Calculated properties

crystal	space group	system	functional	remark	result
NaLiTaNbO6	R3	-	SevenNet-l3i5 (machine-learned potential)	-	elastic constant C44 35.86 GPa; highest zone-centre vibration of the computed cell 886.0 cm⁻¹; energy of mixing from Li2TaNbO6 and Na2TaNbO6 in the R3 structure 14.10 meV/atom; Poisson's ratio (Hill average) 0.274; longitudinal speed of sound in a polycrystal 5.206 km/s; transverse speed of sound in a polycrystal 2.904 km/s
TaSe2	P63/mmc	sheet, 5 layers	GGA-PBE	-	density of states at the Fermi level 0.908 states/eV per atom
CdSnHg<sub>2</sub>Te<sub>4</sub>	P4/mmm, #123	-	GGA-PBE	-	volume 30.2 Å³/atom
γ-Ge<sub>3</sub>N<sub>4</sub>	-	-	PBE+D3	-	calculated widest gap near the Fermi level 1.835 eV; calculated gap between filled and empty levels 1.835 eV
Ni<sub>2</sub>P<sub>2</sub>As<sub>3</sub>F<sub>3</sub>	Cm, #8	-	rev-vdW-DF2	-	lattice constant a 6.200 Å; lattice constant b 9.575 Å; lattice constant c 6.572 Å; density 3.936 g/cm³; mean distance to the nearest neighbour 2.002 Å; β of the conventional cell 94.20 °
Ag2Se	Cmcm	(010) surface, 3.9 Å film	GGA-PBEsol	-	ionization potential 5.17 eV
IrPt<sub>3</sub>	P4/mmm, #123	-	GGA-PBE	-	volume 15.3 Å³/atom
ordered Hf<sub>0.5</sub>Zr<sub>0.5</sub>SSe	Cm, #8	freestanding sheet, N = 2 layers	PBE+D3(BJ)	-	cleavage energy 0.43 J/m2
ordered W<sub>0.5</sub>Mo<sub>0.5</sub>	Pmm2, #25	(010)-oriented surface, slab thickness = 20.0 Å	r²SCAN	-	work function 4.72 eV
Si<sub>3</sub>CGe<sub>2</sub>	P3m1, #156	(11-20)-oriented surface, slab thickness = 7.3 Å	GGA-PBE	doubtful: it includes the strain energy of another functional's geometry	surface energy 0.57 J/m2
Cd<sub>5</sub>HgSeTe<sub>5</sub>	P1, #1	-	GGA-PBEsol	-	volume 33.4 Å³/atom
ReWS<sub>4</sub>	Pm, #6	freestanding sheet, 1 layer thick	GGA-PBE	doubtful: it includes the strain energy of another functional's geometry	formation energy -0.55 eV/atom
AlBAsSb	R3m, #160	(11-20)-oriented surface, slab thickness = 3.9 Å	r²SCAN+D3(BJ)	-	ionization potential 5.51 eV
HfMoNi<sub>2</sub>Si<sub>8</sub>	P2/m, #10	-	PET-OMat-S (machine-learned potential)	-	shear modulus (Hill average) 65.80 GPa; Young's modulus (Hill average) 170.1 GPa; highest zone-centre vibration of the computed cell 429.7 cm⁻¹
ordered W<sub>0.5</sub>Mo<sub>0.5</sub>O<sub>3</sub>	Pm, #6	freestanding sheet, N = 2 layers	HSE06@PBE	-	calculated smallest direct gap 3.197 eV
MoPt2-type VPt2	Immm	(010) surface, 9.6 Å film	r²SCAN	doubtful: it includes the strain energy of another functional's geometry	surface energy 2.92 J/m2
SrMgScCd	P4mm, #99	(110)-oriented surface, slab thickness = 7.8 Å	DFT-LDA	-	mean distance to the nearest neighbour 3.007 Å; distance between the film's outermost nuclei 6.074 Å; shortest distance between two atoms 2.822 Å
HfSi<sub>3</sub>O<sub>8</sub>	C2/m, #12	nitrogen substituting for oxygen (site 1 of 3), 6.25% N substitution	GGA-PBEsol	-	lattice constant a 8.586 Å; lattice constant b 5.759 Å; lattice constant c 4.358 Å; mean distance from the doped site to its 3 nearest neighbours 1.901 Å; change in volume per atom 0.578 %
Fe<sub>3</sub>Co<sub>2</sub>	Fmmm, #69	(010)-oriented surface, slab thickness = 7.9 Å	GGA-PBEsol	-	work function 5.05 eV
alpha-SnO	P4/nmm	sheet, 1 layer	PBE+D3(BJ)	-	cleavage energy 0.56 J/m2
ordered Hf<sub>0.5</sub>Zr<sub>0.5</sub>SeTe	Pm, #6	freestanding sheet, 1 layer thick	DFT-LDA	doubtful: it includes the strain energy of another functional's geometry	formation energy -1.03 eV/atom
PbLa<sub>2</sub>O<sub>4</sub>	Cmcm, #63	-	GGA-PBE	-	density 7.101 g/cm³; mean distance to the nearest neighbour 2.401 Å; lattice constant a 3.641 Å; lattice constant b 11.98 Å; lattice constant c 11.78 Å; mean distance from Pb to its 2 nearest neighbours 2.386 Å
Hf3Sb2S3	P-62m	-	MACE-MPA-0 (machine-learned potential)	-	volume 22.5 Å³/atom
ordered Sc<sub>0.75</sub>Al<sub>0.25</sub>N	C2/m, #12	(010)-oriented surface, slab thickness = 7.7 Å	GGA-PBEsol	-	electron affinity 2.94 eV